Si(110) surface with each topmost Si atom bonded to one H atom, etch step (*Si)(*SiH)2SiH + HF(g) → (*Si)(*SiH)SiHF + *SiH2 (HF breaking the Si-Si chain bond), A<sub>cell</sub> = 1.25 nm² by RPBE//r2SCAN+rVV10 (remark: not checked against measurements) -> initial-state adsorption energy E<sub>ad</sub> (negative for binding) 0.00 eV, product energy minus the sum of the isolated reactant energies 0.31 eV
hydroxylated α-cristobalite SiO<sub>2</sub>(101) (4.9 OH/nm², single silanols), etch step (*O)3SiCl + Cl2(g) → (*O)2SiCl2 + *OCl (Cl2 breaking the Si-O back bond), A<sub>cell</sub> = 1.63 nm² by HSE06-D3(BJ)//r2SCAN+rVV10 with a CCSD(T) cluster correction (remark: not checked against measurements) -> initial-state adsorption energy E<sub>ad</sub> (negative for binding) -0.35 eV, product energy minus the sum of the isolated reactant energies 2.23 eV